{"formula": "Ti2I2BrCl", "sg": "Pmn21", "xc": "r2SCAN+U+rVV10", "E_form [eV per atom]": -1.33}
{"formula": "Ir₃Mg", "sg": "Imm2, orthorhombic", "xc": "r2SCAN meta-GGA", "resistivity–mean free path product along the worst axis [×10⁻¹⁶ Ω m²]": 20.3}